| Compound | Space group | System | Method | Remark | Result | observed |
|---|---|---|---|---|---|---|
| cubic manganese hexafluorozirconate | Fm-3m | (001) biaxial strain, ε = -1% | r²SCAN | - | highest spin magnetic moment among all atomic sites 4.414 μ_B; strain energy per atom 2.232 meV/atom; average in-plane stress (σxx + σyy)/2 (tensile > 0) -2.115 GPa | - |
| NiK2Sr2O2S2 | I4/mmm | keeping the Sr2K2NiO2Se2 lattice | HISS | - | highest spin magnetic moment among all atomic sites 1.784 μ_B | - |
| FeAuO2 | R-3m | - | HSE | - | highest spin magnetic moment among all atomic sites 4.178 μ_B | - |
| Ni3As2O8 | P-1 | - | r²SCAN | - | highest spin magnetic moment among all atomic sites 1.690 μ_B | - |
| MnAu2GeS4 | I-4 | - | DFT-LDA | - | highest spin magnetic moment among all atomic sites 3.940 μ_B | - |
| MoNbSeTe3 | P3m1 | - | DFT-LDA | doubtful: a missing or small moment may come from starting with too little spin, or none | highest spin magnetic moment among all atomic sites 0.000 μ_B | - |
| SnMnSr2O6 | I4/m | (001) biaxial strain, ε = -2.4% | GGA-PBEsol | - | highest spin magnetic moment among all atomic sites 2.465 μ_B; strain energy per atom 13.79 meV/atom; average in-plane stress (σxx + σyy)/2 (tensile > 0) -7.931 GPa | - |
| V2SiO5 | I41/amd | -3% [001] uniaxial strain | HSE | - | highest spin magnetic moment among all atomic sites 1.881 μ_B | - |
| VAlO3 | R-3 | - | MS-B86bl | - | highest spin magnetic moment among all atomic sites 1.859 μ_B | - |
| LaNiSb | F-43m | on the lattice of LuNiSb | WC | - | highest spin magnetic moment among all atomic sites 0.000 μ_B | - |
| TiCrNaS4 | Cm | at 10 GPa | HSE | - | highest spin magnetic moment among all atomic sites 2.817 μ_B | - |
| silver iron oxide | I-42d | - | PBEsol+SOC | - | highest spin magnetic moment among all atomic sites 3.506 μ_B; maximum magnitude of the site-projected orbital moment 0.019 μ_B | - |
| VMgCaI6 | P312 | - | DSH | - | highest spin magnetic moment among all atomic sites 2.729 μ_B | - |
| CuCs3F6 | P-1 | at 6 GPa | r²SCAN | - | highest spin magnetic moment among all atomic sites 1.228 μ_B | - |
| VInAsF6 | P3 | - | TASK | - | highest spin magnetic moment among all atomic sites 2.787 μ_B | - |
| CuAcF6 | C2/m | at 10 GPa | SCAN+rVV10 | - | highest spin magnetic moment among all atomic sites 1.213 μ_B | - |
| MnMg4Se2Te3 | Imm2 | keeping the Cd4MnSe2Te3 lattice | r²SCAN | - | highest spin magnetic moment among all atomic sites 4.608 μ_B | - |
| OsNaF6 | R-3 | - | r²SCANh | - | highest spin magnetic moment among all atomic sites 1.705 μ_B | - |
| manganous sulfide | I-4m2 | - | r²SCAN+SOC | - | highest spin magnetic moment among all atomic sites 4.146 μ_B; maximum magnitude of the site-projected orbital moment 0.002 μ_B | MnS (α, Fm-3m): ordered moment = 5 μB (for Mn, low temperature, neutron diffraction) |
| Ni2GeO4 | Fd-3m | at 4 GPa | GGA-PBEsol | - | highest spin magnetic moment among all atomic sites 1.559 μ_B | Ni2GeO4 (cubic, Fd-3m) at ambient pressure: ordered moment = 2.2 μB (for Ni, 4.2 K) |
| RuSr2BO6 | Fm-3m | - | SCAN+rVV10 | not the ground state | highest spin magnetic moment among all atomic sites 1.802 μ_B | - |
| CsNdO2 | R-3m | at 4 GPa | PBE0-1/3 | - | highest spin magnetic moment among all atomic sites 2.852 μ_B | - |
| Al2MnTe4 | I-42m | sheared by +1.12% between the [001] and [110] axes | HISS | - | highest spin magnetic moment among all atomic sites 4.672 μ_B; strain energy per atom 0.233 meV/atom; shear stress 0.209 GPa | - |
| rubidium hexafluororuthenate(V) | R-3m | - | HSE | - | highest spin magnetic moment among all atomic sites 1.897 μ_B | - |